Formula	Space group	System	Method	Remark	Result	lab value
HfO2: monoclinic HfO2 with 1 N and 1 H added, structure d02758	-	-	our DFT code (PBEsol)	-	energy difference ΔE with respect to the starting configuration 0.23 eV	-
BePt	No. 221	-	DFT-r2SCAN	-	calculated density 14.96 g/cm³; formation energy with respect to competing phases -23 meV per atom; atomization energy per atom 5.50 eV atom⁻¹; density of states at the Fermi energy 0.41 per eV per atom	-
PdLaGe	No. 194	-	DFT-r2SCAN	-	total magnetic moment per atom 0.00 μB/atom	-
okayamalite (Ca<sub>2</sub>SiB<sub>2</sub>O<sub>7</sub>)	-	-	r²SCAN+rVV10	-	calculated density 3.34 g/cm³; formation energy with respect to competing phases -15 meV per atom; atomization energy per atom 6.62 eV atom⁻¹	-
RhTh<sub>3</sub>	No. 63	(041) face	DFT-r2SCAN	-	E<sub>surf</sub> 1.20 J m⁻²	-
indium trihydroxide (In(OH)<sub>3</sub>)	No. 148	-	DFT-r2SCAN	-	calculated density 4.34 g/cm³; formation energy with respect to competing phases -26 meV per atom; atomization energy per atom 3.93 eV atom⁻¹	In(OH)3 (dzhalindite, Im-3): density 4410 kg/m³
Ta<sub>2</sub>SiO<sub>7</sub>	No. 5	-	r²SCAN+rVV10	-	formation enthalpy -3.07 eV atom⁻¹	-
K4NaAlS4	I-4	-	r²SCAN+U ΔSCF, scaled to measurement	-	est. lowest Eu(II) 4f-to-5d transition energy in absorption 1.60 eV	-
MgSb2Se4	Fd-3m	-	r²SCAN+rVV10	-	calculated density 4.95 g/cm³; formation energy with respect to competing phases 94 meV per atom; atomization energy per atom 3.13 eV atom⁻¹	-
La5Tl3	P63/mcm	-	DFT-PBE	-	volume 34.8 Å3/atom	-
copper aluminium ditelluride (CuAlTe<sub>2</sub>)	No. 115	-	r²SCAN+D4	-	calculated density 5.40 g/cm³	CuAlTe2 (chalcopyrite, I-42d): density 5.5 g/cm³
double perovskite YBa<sub>2</sub>SbO<sub>6</sub>	-	-	TASK	-	calculated TASK band gap indirectness (E<sub>dir</sub> − E<sub>g</sub>) 0.04 eV	-
aluminum-doped GeO<sub>2</sub> with a dopant concentration of 10^15.6 cm⁻³, annealed at 700 °C after growth at 1000 °C, an anion share of 1 and a hydrogen partial pressure of 10^0 bar	-	-	VASP (PBEsol with hybrid band edges)	hydrogen from H2 or its compound with the anion, whichever gives it the lower chemical potential	acceptor binding energy 0.313 eV	-
AuBaGe<sub>3</sub>	No. 107	-	r²SCAN+rVV10	-	calculated E<sub>g</sub> 0.00 eV	-
potassium lithium tungstate (KLiWO<sub>4</sub>)	No. 173	-	r²SCAN+rVV10	-	total magnetic moment per atom 0.00 μB/atom	-
copper–zirconium alloy (Zr content: 0.165%, grain size: 75 nm, boundary type: Σ5(310))	-	-	DFT-PBE	-	Q<sub>GB</sub> (host metal, covered boundary) 1.36 eV; segregation energy ΔE<sub>seg</sub> -1.80 eV	-
AuCu<sub>6</sub>Rh	No. 225	(111) face	DFT-r2SCAN	-	r2SCAN energy change on adsorption of CH<sub>4</sub> without dissociation -0.13 eV; CH<sub>4</sub> dissociated-state energy with the fragments next to each other (r2SCAN meta-GGA) 0.11 eV	-
Au on the Pd(100) seed (0.05 ML/s deposition at 350 K)	-	-	VASP (PBE)	-	total barrier for downward step crossing 0.497 eV; log₁₀(N<sub>isl</sub>/cm⁻²) 12.44; uncoated seed fraction at a nominal thickness of 1 ML 2.19 %; fraction of atoms incorporated into the seed layer by exchange 0.0 %	-
MgO: MgO with 1 B, 1 C and 1 H added, and 1 O removed, in charge state +2, structure c56a12	-	-	our DFT code (PBEsol)	-	energy difference ΔE with respect to the starting configuration -2.12 eV	-
AlNaSe<sub>2</sub>	No. 140	-	a fit to the RPA's screening (on r²SCAN's bands)	-	range-separation parameter of the model dielectric function 1.17 Å⁻¹	-
ZnTl<sub>2</sub>Se<sub>4</sub>	No. 1	-	DD-r²SCANH with spin-orbit coupling	-	DD-r²SCANH direct–fundamental gap difference E<sub>g</sub>,dir − E<sub>g</sub> 0.34 eV	-
LaYCu4	Immm	-	DFT-r2SCAN	-	volume 19.4 Å3/atom	-
magnesium-doped GaAs containing 40 mol% AlAs, with a dopant concentration of 10^19 cm⁻³, grown at 650 °C and anion share 0.3	-	-	VASP (PBEsol with hybrid band edges)	in holes, at the solubility limit	doping limit in cm⁻³ (log10) 17.52	-
Si, doped with 10^18.9 cm⁻³ Ga, grown at 1050 °C	-	-	our DFT code (r²SCAN)	-	log₁₀ of the free-hole density n<sub>h</sub> in cm⁻³ 18.90; acceptor binding energy 0.0398 eV; thermodynamic supersaturation -0.546 eV	-